| Formula | Space group | System | Theory | Remark | Result |
|---|---|---|---|---|---|
| NbSe2 | P63/mmc | sheet, 2 layers | PBE+D3(BJ) | - | mean nearest-neighbour (NN) spacing 2.593 Å; z_max − z_min of the atomic positions 9.459 Å; average spacing between adjacent layers 6.088 Å |
| N2WZr(11-20) surface | P-6m2 | 3.6 Å slab | PBEsol | - | mean nearest-neighbour (NN) spacing 2.038 Å; slab thickness between the outermost nuclei 2.412 Å; shortest interatomic distance d_min 2.032 Å |
| Se3TeW2 | P21/m | 2D slab, layer number N = 1 | PBE+D3(BJ) | - | mean nearest-neighbour (NN) spacing 2.566 Å; z_max − z_min of the atomic positions 3.579 Å; lattice parameter a 3.337 Å; length of lattice vector b 5.767 Å |
| CuPtSn2(010) surface | Pnnm | 10.5 Å slab | PBEsol | - | mean nearest-neighbour (NN) spacing 2.635 Å; slab thickness between the outermost nuclei 9.172 Å; shortest interatomic distance d_min 2.606 Å |
| BiInSe3 | R3m | 2D slab, 2L | PBE+D3(BJ) | - | mean nearest-neighbour (NN) spacing 2.796 Å; z_max − z_min of the atomic positions 16.06 Å; average spacing between adjacent layers 9.373 Å |
| alpha-quartz SiO2 | P3221 | (0001) surface, 16.4 Å film | PBEsol | - | mean nearest-neighbour (NN) spacing 1.606 Å; slab thickness between the outermost nuclei 15.47 Å; shortest interatomic distance d_min 1.525 Å |
| B4 magnesia(11-20) surface | - | 6.6 Å slab | PBEsol | - | mean nearest-neighbour (NN) spacing 1.922 Å; slab thickness between the outermost nuclei 4.917 Å; shortest interatomic distance d_min 1.902 Å |
| NiO | Fm-3m | (001) surface, 12.3 Å film | PBEsol | doubtful | mean nearest-neighbour (NN) spacing 1.972 Å; slab thickness between the outermost nuclei 10.45 Å; shortest interatomic distance d_min 1.924 Å |
| Mo2SeTe3 | Pm | 2D slab, 2L | PBE+D3(BJ) | - | mean nearest-neighbour (NN) spacing 2.657 Å; z_max − z_min of the atomic positions 23.58 Å; average spacing between adjacent layers 13.14 Å |
| Nowotny–Juza lithium zinc phosphide(110) surface | - | 18.3 Å slab | PBE | - | mean nearest-neighbour (NN) spacing 2.459 Å; slab thickness between the outermost nuclei 16.64 Å; shortest interatomic distance d_min 2.365 Å |
| AlAs5Ga4(100) surface | I-4 | 13.6 Å slab | PBE | - | mean nearest-neighbour (NN) spacing 2.511 Å; slab thickness between the outermost nuclei 13.52 Å; shortest interatomic distance d_min 2.460 Å |
| hafnium germanate(100) surface | Cmmm | 6.5 Å slab | r²SCAN | - | mean nearest-neighbour (NN) spacing 1.878 Å; slab thickness between the outermost nuclei 6.245 Å; shortest interatomic distance d_min 1.756 Å |
| Cd3Hg2Se5 | I-4m2 | (100) surface, 8.7 Å film | PBEsol | - | mean nearest-neighbour (NN) spacing 2.593 Å; slab thickness between the outermost nuclei 6.981 Å; shortest interatomic distance d_min 2.581 Å |
| CoGe2Mo(100) surface | P21 | 9.6 Å slab | PBEsol | - | mean nearest-neighbour (NN) spacing 2.360 Å; slab thickness between the outermost nuclei 9.350 Å; shortest interatomic distance d_min 2.260 Å |
| rhenium ditelluride(001) surface | Pa-3 | 6.5 Å slab | PBEsol | - | mean nearest-neighbour (NN) spacing 2.695 Å; slab thickness between the outermost nuclei 3.538 Å; shortest interatomic distance d_min 2.695 Å |
| NaCrS2 | P-3m1 | (11-20) surface, 7.0 Å film | PBEsol | - | mean nearest-neighbour (NN) spacing 2.404 Å; slab thickness between the outermost nuclei 5.385 Å; shortest interatomic distance d_min 2.249 Å |
| BrPTi2(11-20) surface | P-6m2 | 10.0 Å slab | PBE | - | mean nearest-neighbour (NN) spacing 2.468 Å; slab thickness between the outermost nuclei 9.803 Å; shortest interatomic distance d_min 2.370 Å |
| indium gallium zinc oxide(11-20) surface | R3m | 4.9 Å slab | r²SCAN | - | mean nearest-neighbour (NN) spacing 1.931 Å; slab thickness between the outermost nuclei 3.523 Å; shortest interatomic distance d_min 1.835 Å |
| hexagonal iron monogermanide(10-10) surface | - | 10.0 Å slab | PBE | - | mean nearest-neighbour (NN) spacing 2.430 Å; slab thickness between the outermost nuclei 8.670 Å; shortest interatomic distance d_min 2.371 Å |
| MgSe2Zn(11-20) surface | R3m | 10.2 Å slab | PBEsol | - | mean nearest-neighbour (NN) spacing 2.442 Å; slab thickness between the outermost nuclei 8.673 Å; shortest interatomic distance d_min 2.368 Å |
| AlGaNP(11-20) surface | R3m | 8.6 Å slab | PBEsol | - | mean nearest-neighbour (NN) spacing 1.938 Å; slab thickness between the outermost nuclei 7.693 Å; shortest interatomic distance d_min 1.722 Å |
| AlInO3 | R3c | (11-20) surface, 7.8 Å film | PBE | - | mean nearest-neighbour (NN) spacing 1.914 Å; slab thickness between the outermost nuclei 7.104 Å; shortest interatomic distance d_min 1.811 Å |
| IrO4Ti(100) surface | Cmmm | 6.4 Å slab | PBEsol | - | mean nearest-neighbour (NN) spacing 1.894 Å; slab thickness between the outermost nuclei 5.686 Å; shortest interatomic distance d_min 1.840 Å |
| rock-salt cadmium(II) oxide(001) surface | - | 7.0 Å slab | LDA | - | mean nearest-neighbour (NN) spacing 2.321 Å; slab thickness between the outermost nuclei 4.655 Å; shortest interatomic distance d_min 2.314 Å |